## a-In–Ga–Zn–O with cation ratio In:Ga:Zn = 4:1:1, In atom (bonded to 5 O; 3.47 Å from the defect) at interstitial H (charge +1; as a hydroxyl; nearest metals Ga at 2.4 Å, In at 2.6 Å, In at 2.6 Å, In at 2.9 Å and Ga at 3.2 Å)
LAK on r2SCAN geometries results
remark: such values missed their lab check, which had only other elements; a learned potential made the glass
quadrupole coupling C_Q of ¹¹⁵In: 52 MHz